According to hybrid DFT (HSE06), a (11-20)-oriented surface of KInSbH (space group R3m) (11.3 Å film) has a specific surface energy of 0.38 J/m^2.
At the hybrid DFT (HSE06) level, a (1 1 0)-oriented surface of ZnInSn (space group F-43m) (13.9 Å film) (remark: doubtful: it includes the strain energy of another functional's geometry) shows a specific surface energy of 0.43 J/m^2.
According to vdW-DF2, a (0 1 0)-oriented surface of AuCuF6 (space group P2_1/c) (11.0 Å film) (remark: doubtful: it includes the strain energy of another functional's geometry) has a specific surface energy of 0.50 J/m^2.
At the SevenNet-l3i5 (machine-learned potential) level, a (1 0 0)-oriented surface of KPrTe4 (space group P4/nbm) (10.2 Å film) shows a specific surface energy of 0.31 J/m^2.
At the DFT-PBEsol level, a (1 1 0)-oriented surface of Mn2FeGe (space group F-43m) (6.0 Å film) (remark: doubtful) shows a specific surface energy of 2.55 J/m^2.
At the SevenNet-0 (machine-learned potential) level, the (110) surface of FeBiO4 (space group I41md) (7.3 Å film) shows a specific surface energy of 0.66 J/m^2.
At the DFT (LDA) level, a (1 0 0)-oriented surface of InGa2Sn (space group P4/nmm) (9.8 Å film) (remark: doubtful: it includes the strain energy of another functional's geometry) shows a specific surface energy of 0.51 J/m^2.
At the MS-PBEl level, a (1 1 0)-oriented surface of Sr4Ag (space group Fdd2) (10.4 Å film) (remark: doubtful: it includes the strain energy of another functional's geometry) shows a specific surface energy of 0.39 J/m^2.
According to HSE12, a (11-20)-oriented surface of CaZnGe (space group P6_3/mmc) (4.2 Å film) (remark: doubtful: it includes the strain energy of another functional's geometry) has a specific surface energy of 1.00 J/m^2.
According to PET-OMat-S (machine-learned potential), a (1 0 0)-oriented surface of Ti2TaNi2Al5 (space group P4/mbm) (8.6 Å film) has a specific surface energy of 1.58 J/m^2.
At the SevenNet-l3i5 (machine-learned potential) level, a (0 1 0)-oriented surface of RhNi3Si2 (space group Pmc2_1) (13.8 Å film) shows a specific surface energy of 1.84 J/m^2.
At the DFT-PBEsol level, a (1 0 1)-oriented surface of V2MnRu3 (space group P4/mmm) (11.3 Å film) (remark: not the ground state) shows a specific surface energy of 3.01 J/m^2.